Computed values

Within r²SCAN on HSE06 geometries, Al on Zr's site in HfZrO4 [Pc] (polar orthorhombic phase, Hf and Zr in alternate (001) planes, charge 0, spin 1/2, about C1 symmetry, nucleus: O with 2 Zr at 2.00 to 2.26 Å and 1 Hf at 2.13 Å, 2.68 Å from the atom with the most spin) (remark: a lower, rearranged state exists; in a test radical the isotropic part was over 25% off the all-electron value) is found to have an isotropic ¹⁷O hyperfine coupling a of -12.8 MHz and an axial ¹⁷O hyperfine coupling b (A∥ = a + 2b) of -11.3 MHz.